Calculated properties

r2SCAN gives ordered AlP<sub>0.8</sub>Sb<sub>0.2</sub> (I-4m2, tetragonal) an orientationally averaged effective hole mass (harmonic average) of 0.387 mₑ.
optB88-vdW+U gives Co<sub>4</sub>Sb<sub>4</sub>TeSe<sub>3</sub> (R3, rhombohedral) an orientationally averaged effective hole mass (harmonic average) of 0.290 mₑ.
HISS+SOC predicts that Sr3As2P (P-62m) has an orientationally averaged effective hole mass (harmonic average) of 0.555 mₑ.
rVV10 gives Bi<sub>7</sub>AsS<sub>12</sub> (Pm, monoclinic) an orientationally averaged effective hole mass (harmonic average) of 1.848 mₑ and a highest zone-center phonon frequency of the computed cell of 328.3 cm⁻¹.
PBEsol predicts that Ba3SrCl4Br4 (I4mm) (remark: doubtful) has an orientationally averaged effective hole mass (harmonic average) of 1.038 mₑ.
PBEsol gives PdTl<sub>2</sub>Br<sub>6</sub> (Fm-3m, cubic) (remark: doubtful: the gap is so narrow that the bands may be inverted) an orientationally averaged effective hole mass (harmonic average) of 1.035 mₑ.
SCAN+rVV10 predicts that Al<sub>4</sub>S<sub>2</sub>TeSe<sub>3</sub> (P1, triclinic) has an orientationally averaged effective hole mass (harmonic average) of 1.136 mₑ and a ΔH<sub>mix</sub> relative to Al<sub>2</sub>SSe<sub>2</sub> (Imm2) and Al<sub>2</sub>STe<sub>2</sub> (Imm2) of 11.72 meV atom⁻¹.
LDA gives MgCdZn<sub>2</sub>S<sub>4</sub> (I-42m, tetragonal) an orientationally averaged effective hole mass (harmonic average) of 0.410 mₑ.
LAK predicts that Al3GaS4Se2 (Cm) has an orientationally averaged effective hole mass (harmonic average) of 1.977 mₑ.
r2SCAN+SOC predicts that Ba<sub>2</sub>SnS<sub>4</sub> (Ama2, orthorhombic) has an orientationally averaged effective hole mass (harmonic average) of 0.815 mₑ.
LDA gives LuSbO4 (Cmmm) an orientationally averaged effective hole mass (harmonic average) of 1.142 mₑ, an isotropic shear modulus μ (Hill approximation) of 88.92 GPa, an aggregate Young's modulus Y (VRH) of 231.2 GPa, a ν<sub>H</sub> of 0.300 and a polycrystalline longitudinal elastic wave velocity v<sub>l</sub> of 6.218 km/s.
PBEsol predicts that CdAlInO4 (Imma) (remark: doubtful) has an orientationally averaged effective hole mass (harmonic average) of 1.434 mₑ.